Calculated properties

1. HfZr3Pd8 in Immm: DFT-HSE06 density of states within about 0.4 eV of the Fermi level 0.426 states/eV per atom
2. rhombohedral In3Al4P4As3 in R3m, at 3 GPa: DFT-PBEsol volume 22.6 Å³/atom
3. tetragonal Ga2GeSe in I-42d, in the Ga2GeS lattice: DFT-HSE06 calculated band gap 1.68 eV
4. AlB3P3As in Pm: SevenNet-l3i5 (machine-learned potential) lowest optical phonon at the zone centre (negative if imaginary) 112.7 cm⁻¹
5. tetragonal LaAu2B2C in I4/mmm: DFT-HSE06 density of states within about 0.2 eV of the Fermi level 0.202 states/eV per atom, shear modulus (Hill average) 61.27 GPa, Young's modulus (Hill average) 162.0 GPa, elastic constant C11 207.2 GPa, elastic constant C12 135.1 GPa, elastic constant C13 104.2 GPa
6. tetragonal YCuOTe in P4/nmm: PET-OMAD-S (machine-learned potential) elastic constant C44 20.24 GPa, Poisson's ratio (Hill average) 0.317, longitudinal speed of sound in a polycrystal 4.205 km/s, transverse speed of sound in a polycrystal 2.177 km/s, elastic Debye temperature 276.2 K
7. monoclinic SrH2PbO2BrCl in Cm, ε_[100] = +1%, uniaxial: DFT-r2SCAN longest distance from Sr to its first shell of neighbours 2.559 Å, mean transverse strain -0.258 %
8. monoclinic VNi in P2_1/m, +1.6% [010] uniaxial strain, lateral dimensions fixed: MEAM (force field) energy relative to the unstrained cell 3.328 meV/atom, uniaxial stress, positive in tension 5.260 GPa
9. tetragonal SrMgGaGe2 in I-4m2: DFT-r2SCAN lowest optical phonon at the zone centre (negative if imaginary) 85.92 cm⁻¹
10. AgZrTa in Cmme: DFT (LDA) density of states within about 0.2 eV of the Fermi level 0.969 states/eV per atom
11. Sr3CaS4 in Cmmm: SevenNet-l3i5 (machine-learned potential) volume 26.8 Å³/atom
12. Zr4Ag4Al3Ga in Imm2: SevenNet-l3i5 (machine-learned potential) formation energy -0.34 eV/atom